Calculated properties

| compound | symmetry | method | formation energy per atom [eV/atom] |
|---|---|---|---|
| AlCdAsSe | R3m | r2SCAN+rVV10 | -0.7 |